KBaYB₆O₁₂ (R3) / r²SCAN / shortest B–O distance: 1.32 angstrom / shortest Y–O distance: 2.26 angstrom / shortest Ba–O distance: 2.79 angstrom / shortest K–O distance: 2.93 angstrom